GaSb (F-43m) with Sn replacing 3.12% of the Ga atoms (5.5×10²⁰ cm⁻³), periodic array of neutral dopants, at the undoped r2SCAN+rVV10 lattice
functional: DFT (r2SCAN)
remark: not checked against measurements
change from spin-orbit coupling in the Fermi level's depth in the band (undoped host with as many electrons in rigid bands): -0.003 eV

substitutionally Te-doped InAlP2 (P-4m2, 3.12% of P sites, 6.8×10²⁰ cm⁻³), ordered alloy, periodic array of neutral dopants, at the undoped r2SCAN lattice
functional: DFT (r2SCAN)
remark: not checked against measurements
change from spin-orbit coupling in the Fermi level's depth in the band (undoped host with as many electrons in rigid bands): 0.024 eV

AlP (F-43m) with Si replacing 1.56% of the Al atoms (3.8×10²⁰ cm⁻³), periodic array of neutral dopants, at the undoped r2SCAN lattice
functional: DFT (r2SCAN)
remark: not checked against measurements
change from spin-orbit coupling in the Fermi level's depth in the band (undoped host with as many electrons in rigid bands): 0.000 eV

P-4m2 GaAlAs2 doped with 1.4×10²¹ cm⁻³ Be (12.5% of the Ga sites), ordered alloy, periodic array of neutral dopants, at the undoped r2SCAN lattice
functional: DFT (r2SCAN)
remark: not checked against measurements
change from spin-orbit coupling in the Fermi level's depth in the band (undoped host with as many holes in rigid bands): 0.094 eV

Zn2SnO4 (P4122) with Al/(Al+Zn) = 3.12% (7.7×10²⁰ cm⁻³), periodic array of neutral dopants, site beside 6 O, at the undoped r2SCAN lattice
functional: DFT (r2SCAN)
remark: not checked against measurements
change from spin-orbit coupling in the Fermi level's depth in the band (undoped host with as many electrons in rigid bands): 0.000 eV

Si3Ge (P-4m2) with P on 0.521% of the Si sites (1.9×10²⁰ cm⁻³), ordered alloy, periodic array of neutral dopants, site beside 4 Si, at the undoped r2SCAN lattice, site symmetry -42m
functional: DFT (r2SCAN)
remark: not checked against measurements; another form is close in energy, and other methods may prefer it
change from spin-orbit coupling in the Fermi level's depth in the band (undoped host with as many electrons in rigid bands): 0.000 eV

P-4m2 GaAlAs2 doped with 1.4×10²¹ cm⁻³ Cd (12.5% of the Al sites), ordered alloy, periodic array of neutral dopants, at the undoped r2SCAN lattice
functional: DFT (r2SCAN)
remark: not checked against measurements
change from spin-orbit coupling in the Fermi level's depth in the band (undoped host with as many holes in rigid bands): 0.094 eV